formula; system; functional; remark; electric quadrupole coupling constant C_Q of the O-17 nucleus [MHz]
amorphous indium gallium zinc oxide with an atomic ratio of In:Ga:Zn = 5:1:3; O atom (bonded to 4 In at 2.10 to 2.28 Å), defect-free, quenched sample 3; HSE06 on r²SCAN geometries; "such values missed their lab check; a learned potential made the glass"; -2.97
glassy In2O3; O atom (bonded to 4 In at 2.09 to 2.31 Å) (the higher in coupling of 2 such), defect-free, quenched sample 3; r²SCAN with semicore states; "such values missed their lab check; a learned potential made the glass"; 2.96
amorphous InGaZnO4 (cooled at 270 K/ps); "O atom (bonded to 1 In, 1 Ga and 1 Zn; to 1 In, 1 Ga and 2 Zn without the defect; 2.86 Å from the defect) at an O vacancy (charge 0; the missing O was bonded to 1 In and 2 Zn; nearest metals Zn at 1.4 Å, In at 1.7 Å, Zn at 1.8 Å, In at 3.2 Å and Zn at 3.5 Å)"; LAK on r²SCAN geometries; "such values missed their lab check; a learned potential made the glass; the structure isn't a minimum in HSE06; the sign means little, as η is near 1"; -4.82
amorphous indium gallium zinc oxide with an atomic ratio of In:Ga:Zn = 1:4:1; "O atom (bonded to 2 Ga and 1 Zn; 2.87 Å from the defect) at an O vacancy holding one H (charge +1; as H on metal; the missing O was bonded to 3 Ga; nearest metals Ga at 1.8 Å, Ga at 2.3 Å, Ga at 2.8 Å, Ga at 3.0 Å and Ga at 3.1 Å)"; LAK on r²SCAN geometries; "such values missed their lab check; a learned potential made the glass"; 5.46